Computed values

* monoclinic HgCd3GeTe6 (P2_1, #4): HSE calculated energy band gap 1.33 eV
* tetragonal HfWTe (P4/nmm, #129): r²SCAN calculated energy band gap 0.00 eV